Simulation summary

[r²SCAN on r²SCAN+rVV10 geometries] vacuum-separated ZrO2 (111) slab containing 5 cation layers and constructed from the monoclinic structure (space group P21/c), 4 × (O → NH) per face per cell, cell area 49 Å² (remark: not checked against measurements; sensitive to the arrangement of H): unsigned vacuum potential jump ΔV_vac between opposite faces = 0.00 eV